DFT results

Task: estimate the PBEsol+DMFT result for Cl_F (site 4 of 5) in NaZr2VF11 in C2/m (sublattice concentration 1/22).
Answer: highest long-lived on-site d-electron moment in the paramagnetic (PM) phase 2.965 μ_B and largest equal-time local magnetic moment of any d shell 3.005 μ_B

Q: What does PBEsol+DMFT give for an IrRh(110) slab in Pmmn (4.4 Å thick)?
A: The highest long-lived on-site d-electron moment in the paramagnetic (PM) phase is 0.161 μ_B, the largest equal-time local magnetic moment of any d shell is 1.310 μ_B and the quasiparticle mass enhancement factor m*/m_b is 1.152.

Q: What does PBEsol+DMFT give for TiBiAl2O6 in R3?
A: The highest long-lived on-site d-electron moment in the paramagnetic (PM) phase is 0.971 μ_B and the largest equal-time local magnetic moment of any d shell is 1.305 μ_B.

Q: What does PBEsol+DMFT give for LaNi2Ga in P6_3/mmc?
A: The highest long-lived on-site d-electron moment in the paramagnetic (PM) phase is 0.062 μ_B, the largest equal-time local magnetic moment of any d shell is 0.995 μ_B and the quasiparticle mass enhancement factor m*/m_b is 1.209.